Computed values

hydroxylated bixbyite In<sub>2</sub>O<sub>3</sub>(111) surface bearing 3.4 bridging OH/nm², after 2.3 OH/nm² were substituted by Cl, 1.78 nm² supercell / r2SCAN+rVV10 / shift of the vacuum level from the unmodified surface (against the potential deep in the slab): 1.30 eV